First-principles data

formula & system & method & remark & highest occupied level of the slab (with Sn in the fifth atomic layer, relative to vacuum) [eV] & lowest unoccupied level of the slab (with Sn in the fifth atomic layer, relative to vacuum) [eV] \\
\hline
H-covered 4H-SiC(11-20) & neutral Sn atom on Si's site, 1.07 nm² cell & r2SCAN+rVV10 & its k-points omit Γ, so the gap may be too wide & -5.42 & -1.91 \\